Crystal; Symmetry; Method; Remark; ΔH_mix relative to Zr3SSe5 (P31m) and Hf3SSe5 (P31m) [meV/atom]
HfSSe5Zr2; Cm, No. 8; B3PW91; doubtful: it includes the strain energy of another functional's geometry; 0.232